At the r²SCAN level, Ca4Sn2S3O5 in #6 (remark: doubtful: the cell and its end members may not have kept one structure) shows a mixing enthalpy with respect to Pbam Ca2SnO4 and Pbam Ca2SnS4 of 121.3 meV atom⁻¹.